Formula, Space group, Theory, Electron effective mass [electron masses]
hexagonal Sr3V2O3S4, P63, DFT-r2SCAN, 5.90